First-principles data

| crystal | case | theory | result |
|---|---|---|---|
| exchange reaction AlF3(g) + SiH(CH3)3(g) → AlHF2(g) + SiF(CH3)3(g) | - | ωB97M-V//ωB97X-D3(BJ) | Eckart tunneling correction factor for the highest transition state at 100 °C 1; Eckart tunneling correction factor for the highest transition state at 200 °C 1; Eckart tunneling correction factor for the highest transition state at 300 °C 1; Eckart tunneling correction factor for the highest transition state at 400 °C 1 |
| reaction of BBr2I with HI to form BBrI2 and HBr in the gas phase | - | ωB97M-V//ωB97X-D3(BJ) | Eckart tunneling correction factor for the highest transition state at 100 °C 1.7; Eckart tunneling correction factor for the highest transition state at 200 °C 1.4; Eckart tunneling correction factor for the highest transition state at 300 °C 1.2; Eckart tunneling correction factor for the highest transition state at 400 °C 1.2 |
| gas-phase ligand exchange between Sb(N(CH3)2)3 and BH3 yielding SbH(N(CH3)2)2 and BH2N(CH3)2 | - | ωB97M-V//ωB97X-D3(BJ) | Eckart tunneling correction factor for the highest transition state at 100 °C 1; Eckart tunneling correction factor for the highest transition state at 200 °C 1; Eckart tunneling correction factor for the highest transition state at 300 °C 1; Eckart tunneling correction factor for the highest transition state at 400 °C 1 |
| gas-phase ligand exchange via proton transfer RhCl3 + (CH3)3CNH2 → Rh((CH3)3CNH)Cl2 + HCl | - | ωB97M-V//ωB97X-D3(BJ) | Eckart transmission coefficient at 100 °C for the highest-energy transition state of the singlet path 1; Eckart transmission coefficient at 200 °C for the highest-energy transition state of the singlet path 1; Eckart transmission coefficient at 300 °C for the highest-energy transition state of the singlet path 1; Eckart transmission coefficient at 400 °C for the highest-energy transition state of the singlet path 1 |
| exchange reaction TaH(CH3)2Cl2(g) + SiH4(g) → TaH2(CH3)Cl2(g) + SiH3CH3(g) | - | ωB97M-V//ωB97X-D3(BJ) | Eckart tunneling correction factor for the highest transition state at 100 °C 1.1; Eckart tunneling correction factor for the highest transition state at 200 °C 1; Eckart tunneling correction factor for the highest transition state at 300 °C 1; Eckart tunneling correction factor for the highest transition state at 400 °C 1 |
| reaction of SiH2I2 with HN(CH3)2 to form SiHI2N(CH3)2 and H2 in the gas phase | - | ωB97M-V//ωB97X-D3(BJ) | Eckart tunneling correction factor for the highest transition state at 100 °C 7.2; Eckart tunneling correction factor for the highest transition state at 200 °C 2.9; Eckart tunneling correction factor for the highest transition state at 300 °C 2; Eckart tunneling correction factor for the highest transition state at 400 °C 1.6 |
| the gas-phase ligand exchange Ir(acac)3 + AlH3 → IrH(acac)2 + AlH2(acac) | acac: acetylacetonate | ωB97M-V//ωB97X-D3(BJ) | Eckart tunneling correction factor for the highest transition state at 100 °C 1; Eckart tunneling correction factor for the highest transition state at 200 °C 1; Eckart tunneling correction factor for the highest transition state at 300 °C 1; Eckart tunneling correction factor for the highest transition state at 400 °C 1 |